Compound & Case & Functional & Remark & log10 of the Eyring rate constant per bond (s⁻¹) at 80 °C and 1 M etchant & log10 of the Eyring rate constant per bond (s⁻¹) at 160 °C and 1 M etchant \\
\hline
aqueous cleavage of the Si-O bond of Si(CH3)2-O in the ring Si(CH3)2O(SiH2O) (a cluster model of a low-k organosilicate) by water (helped by H3PO4) & associative attack at 1 molar etchant, with 3 more water molecules included explicitly & r2SCAN-D4/SMD//B3LYP-D4 & this method missed its lab check; the change with temperature is unreliable & 5.2 & 4.8 \\